DFT results

Within PBEsol on HSE06 geometries, a Si vacancy with added 2 H (charge -1; spin moment 1 μB; 3.4 Å into the Si from the interface; nearest its centre are H at 1.0 Å, H at 1.0 Å and Si at 2.3 Å) in a stack of SiO2 on (001) silicon (model 3) (remark: atoms' shifts narrowly missed their lab check; one small model of the interface) is found to have an initial-state O 1s BE with the defect minus that without it, for one atom 4.3 Å from the defect center of -0.29 eV and an initial-state O 1s BE with the defect minus that without it, for one atom 4.6 Å from the defect center of -0.35 eV. non-polar orthorhombic (Pbcn) HfO2 with Sr on 6.25% of the cation sites and compensating vacancies on 3.12% of the O sites, with the dopants filling adjacent cation planes in turn, normal to the polar phase's c axis (relaxed lattice, Hf30Sr2O62 simulation cell) was studied in r2SCAN+rVV10, where its CN_eff(Sr) equals 5.6, its mean bond length around Sr equals 2.466 Å, its CN_eff(Hf) equals 5.7, its mean bond length around Hf equals 2.076 Å, its CN_eff(O) equals 2.8 and its mean bond length around O equals 2.079 Å. A Zn atom (bonded to 4 O; 4.00 Å from the defect) at an O vacancy with one H 2.3 Å away (charge -1; as H on metal; the missing O was bonded to 2 Ga and 1 Zn; the metals nearest to the vacant site are Zn at 1.2 Å, Ga at 1.7 Å, Ga at 2.5 Å, Ga at 3.0 Å and Ga at 3.1 Å) in Ga-Zn-O in the amorphous phase (Ga:Zn at. ratio 2:1) was studied in HSE06 on r2SCAN geometries (remark: such values missed their lab check; a learned potential made the glass; metals trap two of the electrons), where its ⁶⁷Zn NQCC (C_Q) equals 51.7 MHz. Within PBEsol, perovskite (SrZrO3)_8 containing 1 substitutional Ge at Zr positions (unstressed P-1 cell, pseudocubic setting a ≤ b ≤ c, monodomain, constant strain, 0 K) (remark: not checked against measurements) is found to have a dielectric constant along a between fields of ±1 MV/cm of 42.6, a polarization change ΔP along a under an applied field of 1 MV/cm of 3.68 μC cm⁻² and a stored energy density ∫E dP from 0 to 1 MV/cm along a of 1.82 J/cm³.